Computed values

crystal & case & method & calculated initial thin-slab band gap including surface states [eV] & position of the slab's highest filled level prior to reaction, with the vacuum level set to zero [eV] & slab conduction band minimum (CBM) including surface states, relative to vacuum, before reaction [eV] & calculated electronic gap of the thin product slab (surface states included, no gas-phase products present) [eV] & vacuum-referenced energy of the slab's highest occupied state after reaction and desorption of any volatile product [eV] & position of the slab's lowest empty electronic level after the step and loss of any gaseous product (vacuum level set to zero) [eV] \\
\hline
α-cristobalite SiO2(101) with 4.9 single silanols per nm² & etch step (*O)3HfF + HF(g) + H2O(g) → (*O)2HfF2···*OH + H2O(g) (HF adding across the Hf-O back bond, with H2O as the proton's relay; Hf in place of the reacting Si atom), 1.63 nm² cell & HSE06-D3(BJ)//r2SCAN+rVV10 & 7.67 & -9.11 & -1.45 & 7.59 & -9.26 & -1.67 \\